Formula & Symmetry & System & Theory & Remark & Result & experimental value \\
\hline
wurtzite Al0.75Sc0.25N with La on 8.33% of the cation sites & - & (0001) film at -1% biaxial strain, one quasi-random Al32Sc12La4N48 cell, lowest unconstrained path found for polarization reversal in 48 formula units & r²SCAN & not checked against measurements & energy barrier for polarization reversal 58.7 meV per formula unit & - \\
diamond cubic Si & Fd-3m & interstitial Ta & DD-RSH-CAM & a lower state may be missing; spin-orbit coupling matters here, and is left out; less sure for a partly filled d or f shell; this method missed its lab check & acceptor ionization energy (0/-1) 0.95 eV; (0/-1) CTL below the CBM 0.14 eV & Si (Fd-3m): defect level below the conduction band = 0.22 eV (for Ta, acceptor, interstitial), defect level below the conduction band = 0.22 eV (for Ta, acceptor, probably interstitial) \\
aniline adsorbed on bare monoclinic ZrO2(-111) & - & not dissociated, surface concentration 0.75E14 cm-2 & r²SCAN+rVV10 & - & deformation energy of the substrate 0.23 eV; adsorbate deformation energy 0.09 eV; adsorbate-surface interaction energy E_int at the adsorbed geometry -2.01 eV; non-local van der Waals contribution to the adsorption energy -0.53 eV & - \\
I replacing one Si atom at a depth of 0.6 Å in Ni-terminated δ-Ni₂Si(100) & - & I relaxes to an off-site position, axes chosen so that b < a < c & rev-vdW-DF2 & this method missed its lab check on pure metals; the clean slab may be magnetic & substitutional formation energy E_f (μ_I from gaseous HI minus 1/2 H₂, μ_Si from bulk solid Si) -0.36 eV & - \\
cubic carborundum & F4̄3m & As substituting for C at the (110) antiphase boundary, laterally displaced from the ideal structure, net charge +1 e (e > 0) & r²SCAN & - & shortest interatomic distance from As at the site adjacent to the fault plane (closest site) 1.898 Å; nearest-neighbor distance of As far from the fault 2.192 Å & - \\
NH(ads) + O(ads) → OH(ads) + N(ads) on Al-terminated Al₃Ti(110) & - & - & RPBE//rev-vdW-DF2 & - & activation energy relative to the separately adsorbed reactants 1.05 eV & - \\
the second transition state in the aqueous cleavage of the Si-O bond of Si(OSiH3)(OH)2-OSiH3 (a cluster model of SiO2) by water (helped by H3PO4) & - & 3 further explicit waters, etchant at 1 mol/L, associative path; at this point: 2 H transfers & ωB97M-V/SMD//B3LYP-D4 & - & Wiberg bond order (WBO) of the silicon–oxygen bond to the leaving group 0.49; net atomic charge of the silicon centre from intrinsic atomic orbitals 1.86 e; net atomic charge of the leaving O from IAO population analysis -0.98 e & - \\
polar orthorhombic ZrO₂ (space group 29) with a cation-site Te fraction of 6.25% & - & cell and ions relaxed to zero stress, single Zr₃₀Te₂O₆₄ SQS cell & r²SCAN+rVV10 & - & direction-averaged clamped-strain static permittivity 25.7; static dielectric tensor component ε_11 at fixed strain, with 1 along the long axis a 23.2; b-axis static k value at fixed strain 27.8; ε_cc(0) at fixed strain, c being the polar axis 26.2 & - \\
β-Si₃N₄(0001) covered with NH₂ (6.0 nm⁻²) and NH (6.0 nm⁻²) & - & band of the symmetric N-H stretch of NH2 bonded to Hf and Si (one mode per cell) at the reacting site after the step N-H* + Hf(NMe2)4 → N-Hf(NMe2)3* + HNMe2, 1.5 nm² surface cell & r²SCAN+rVV10 & not checked against measurements; the product may have lower forms & IR band intensity per simulation cell (electric field along the surface normal) 0.0 km/mol & - \\
gas-phase reaction TeMe(iBu) → TeMe + iBu & - & - & a collision-limit estimate on PBE0-D3(BJ) & not checked against measurements; spin-orbit coupling is treated only roughly & log10 of the upper limit to the high-pressure-limit rate constant (s⁻¹) at 200 °C -4.2; log10 of the upper limit to the high-pressure-limit rate constant (s⁻¹) at 300 °C -0.1; log10 of the upper limit to the high-pressure-limit rate constant (s⁻¹) at 400 °C 2.7 & - \\
clean (100)-oriented TiN surface & - & reaction Hf(NEtMe)4 → Hf(NEtMe)3* + NEtMe* (Hf(NEtMe)4 = tetrakis(ethylmethylamido)hafnium), A = 1.16 nm², P = 10 Pa & transition-state theory on rev-vdW-DF2//r²SCAN+rVV10 & this method missed its lab check on sticking probabilities; crowded by its periodic images; the product can fall back, so it assumes a further step that takes 1 s; with estimated vibrations & log10(net TOF / s⁻¹) at 150 °C, without competing reactions -4.6; log10(net TOF / s⁻¹) at 250 °C, without competing reactions -3.9; log10(net TOF / s⁻¹) at 350 °C, without competing reactions -6.0; log10(net TOF / s⁻¹) at 450 °C, without competing reactions -8.2 & - \\
gaseous Zr(MeCp)F3 & - & - & PBE0-D3(BJ) & - & shortest centre–ligand Zr–C bond length 2.501 Å; longest Zr-C bond length, centre to ligand 2.543 Å; central-atom-to-ligand Zr-F distance 1.912 Å; central Zr atomic charge from intrinsic atomic orbitals 1.80 e; q_Bader(Zr), central atom 2.60 e & - \\
cubic BaPdSi & P2₁3 & r²SCAN geometry & r²SCAN+SOC + Boltzmann transport with a constant mean free path & the same calculation in r2SCAN missed its lab check & apparent Hall density at T = 295 K based on the magnitude of the average R_H 0.420 ×10²² cm⁻³; Hall mobility per nm of mean free path at 295 K 3.19 cm2/V·s & - \\
methylated a-SiO₂ slab modeling SiOCH, bearing 2.8 Si-CH₃ groups and 1.4 OH groups per nm² & - & reaction O-H* + AlCl3 → O-AlCl2* + HCl at a full inhibitor layer of (dimethylamino)trimethylsilane (bound by SiMe3(NMe2) + H* → SiC3H9* + C2H7N; 0.7 per nm²), A = 1.45 nm², P = 10 Pa & transition-state theory on HSE06-D3(BJ)//r²SCAN+rVV10 & not checked against measurements; from a constrained structure, not a true saddle; one patch of a glass that a learned potential made; the slab may have a lower form; with estimated vibrations & log10(k/s⁻¹) from the adsorbed state at 250 °C -3.8 & - \\
reaction of adsorbed hfac with adsorbed CH₃CH₂OH to give adsorbed Hhfac and adsorbed CH₃CH₂O on Ru(0001) & - & Hhfac: hexafluoroacetylacetone (enol), hfac: hexafluoroacetylacetonate & RPBE//rev-vdW-DF2 & not checked against measurements & ΔE_r (each adsorbed species calculated separately) -0.17 eV & - \\
electron-impact ion-pair formation from gas-phase InCl₂(NiPr₂) giving InCl(NiPr₂)⁺ and Cl⁻ & - & - & r²SCAN-D4//ωB97X-D3(BJ) & not checked against measurements & thermochemical reaction threshold ΔE(0 K) 6.82 eV & - \\
gaseous InEt2 & - & name: diethylindium & ωB97M-V//ωB97X-D3(BJ) & - & proportion of In 5p character in the vertically ionised molecular orbital 40 %; proportion of In 5s character in the vertically ionised molecular orbital 23 %; proportion of C 2p character in the vertically ionised molecular orbital 22 %; proportion of H 1s character in the vertically ionised molecular orbital 4 %; proportion of the orbital vacated on vertical ionisation lying outside the occupied shells of the free atoms 7 %; root-mean-square orbital radius r_rms of the electron removed by vertical ionization 2.1 Å & - \\
Heusler LiNi₂Sn & - & r²SCAN geometry & HSE06 + Boltzmann transport with a constant relaxation time & the same calculation in r2SCAN missed its lab check on Hall coefficients for a constant mean free path; the lattice has imaginary phonons at 295 K in one or more functionals & initial slope dρ_H/dB of the ordinary Hall resistivity at 295 K (negative if electron-like) 0.307 ×10⁻¹⁰ m³/C & - \\
amorphous Si₂N₂O with surface coverages of 1.7 nm⁻² for NH₂, 3.4 nm⁻² for OH and 3.4 nm⁻² for NH & - & reaction O-H* + HfCl4 → O-HfCl3* + HCl at a full inhibitor layer of (dimethylamino)trimethylsilane (bound by SiMe3(NMe2) + H* → SiC3H9* + C2H7N; 2.5 per nm²), less one molecule per cell,, A = 1.18 nm², P = 10 Pa & transition-state theory on rev-vdW-DF2//r²SCAN+rVV10 & not checked against measurements; its edge-sharing tetrahedra may be unusually reactive; no saddle was found; one patch of a glass that a learned potential made; the products lie above the transition state; the slab has a lower form; with estimated vibrations & log10(net TOF / s⁻¹) at 150 °C, without competing reactions 1.5; log10(net TOF / s⁻¹) at 250 °C, without competing reactions 1.0; log10(net TOF / s⁻¹) at 350 °C, without competing reactions 0.7 & - \\
rhombohedral IGZO & R3m & Ir substitutional on Ga & DD-RSH-CAM & spin-orbit coupling matters here, and is left out; not converged with the cell's size; less sure for a partly filled d or f shell; a charge may not be stable; the carriers may be the host's own; the host's gap may be too wide & (+4/+3) CTL above the VBM 0.24 eV; (+4/+3) CTL below the CBM 4.23 eV & - \\
hydroxylated monoclinic HfO2(-111), with 2.3 terminal OH and 2.3 bridging OH per nm² & - & Si atom (bonded to 3 H, and to O of the surface) of intact adsorbed SiH4, coverage 0.76 per nm² & r²SCAN on r²SCAN+rVV10 geometries & - & atoms-in-molecules (AIM) charge on Si in the ground state 2.76 e; Q_Bader of Si (final state, incl. core-hole charge) 2.10 e; adsorbate Bader electron gain in the core-hole state (overstates charge transfer) 0.61 & - \\
gas-phase dissociation AlH(NHMe)⁺ → AlH⁺ + NHMe & - & - & ωB97M-V//ωB97X-D3(BJ) & not checked against measurements & fragmentation energy at 0 K 4.18 eV & - \\
HfCl₄/a-Al₂O₃, clean amorphous surface & - & coverage 0.90 per nm², reacted: split into HfCl3 (on Al and O) and Cl (on Al), 1 Hf-Cl bond opened & ωB97M-V//r²SCAN+rVV10 & not checked against measurements; one small patch, and a learned potential made the glass; other products may be lower & energy of reactive adsorption from the gas phase, negative for exothermic adsorption -3.32 eV & - \\
the fifth intermediate in the aqueous cleavage of the Si-N bond of Si(NH2)2F-NHSiH3 (a cluster model of silicon nitride) by H2F3⁻ & - & 3 further explicit waters, etchant at 1 mol/L, associative path; at this point: adduct & ωB97M-V/SMD//B3LYP-D4 & - & Wiberg bond order (WBO) of the silicon–nitrogen bond to the leaving group 0.46; net atomic charge of the silicon centre from intrinsic atomic orbitals 1.85 e; net atomic charge of the leaving N from IAO population analysis -0.97 e; WBI of the newly formed Si–O bond 0.65 & - \\
cubic metallic rhodium & Fm3̄m & freestanding (100) thin film (t = 1.33 nm), 7-layer slab & PBEsol on rescaled r²SCAN geometries & - & density of states at the Fermi level 1.28 states/(eV atom) & - \\
adatom of aluminum on the C15 Al₂La(331) surface that ends in a plane of lanthanum & - & most stable bulk-truncated termination & r²SCAN + transition-state theory with r²SCAN vibrations & this method missed its lab check on pure metals' adatoms; uses lower magnetic states in which it wasn't relaxed; this ideal face wouldn't be stable in equilibrium & log10 of the defect diffusion coefficient along [1̄10] in cm²/s at 300 °C -8.6 & - \\
conversion of adsorbed AlH(CH₃)₂Cl and adsorbed RuCl₃ into adsorbed Al(CH₃)₂Cl and adsorbed RuHCl₃ on Al-terminated RuAl(100) & - & - & harmonic transition-state theory on r²SCAN+rVV10//rev-vdW-DF2 & the same calculation in rev-vdW-DF2 missed its lab check on barriers; a bond is so stretched that an adsorbate may be little more than its pieces; the barrier may be far too high, as the path may not begin at the reactant's lowest pose & log10 of the forward rate coefficient in s⁻¹ per surface site at 200 °C, for unit coverages of the reactants 5.3; log10 of the forward rate coefficient in s⁻¹ per surface site at 300 °C, for unit coverages of the reactants 6.4; log10 of the forward rate coefficient in s⁻¹ per surface site at 400 °C, for unit coverages of the reactants 7.1 & - \\
SrHfO₃ perovskite with 1 Ca on Hf sites and 1 oxygen vacancy per 8 f.u. & - & lowest-energy config. found, stress = 0, SG P1, pseudocubic a ≤ b ≤ c & GGA-PBEsol & not checked against measurements & cell length a 4.079 Å; b lattice parameter 4.097 Å; length of lattice vector c 4.098 Å; V_f.u. 68.46 Å³; average bond angle at anions shared by neighboring octahedra 155.4 °; largest absolute difference between a cell angle and 90° 0.5 ° & - \\
single Sr atom on free-standing ML 1T-SnS₂ with a top-bottom S vacancy pair at the shortest possible separation & - & - & HSE06+rVV10 on r²SCAN+rVV10 geometries & the same calculation in r2SCAN+rVV10 missed its lab check; may not be converged & transition-state energy for penetration relative to the free atom -2.31 eV; ΔE_TS for passing through the sheet (ref. adatom on pristine sheet) 1.45 eV & - \\
gas-phase dissociation Htriaz⁻ → triaz + H⁻ & - & parent molecule: 1,3-diisopropyltriazene, triaz: the neutral radical of the 1,3-diisopropyltriazenido ligand & ωB97M-V//ωB97X-D3(BJ) & not checked against measurements; more diffuse functions might bind the anion more; the ion is at best metastable & fragmentation energy at 0 K 2.52 eV & - \\
1st intermediate of aq. Si-O cleavage by HF (SiF₃-OSiF₃, cluster model for SiO₂) & - & 3 further explicit waters, etchant at 1 mol/L, associative path; at this point: adduct & ωB97M-V/SMD//B3LYP-D4 & - & Wiberg bond order (WBO) of the silicon–oxygen bond to the leaving group 0.63; net atomic charge of the silicon centre from intrinsic atomic orbitals 2.07 e; net atomic charge of the leaving O from IAO population analysis -1.02 e & - \\
gas-phase dissociative electron attachment e⁻ + NiH(acac) → Ni(acac) + H⁻ & - & acac: acetylacetonato & PBE0-D3(BJ)//ωB97X-D3(BJ) & not checked against measurements & thermochemical reaction threshold ΔE(0 K) 1.75 eV & - \\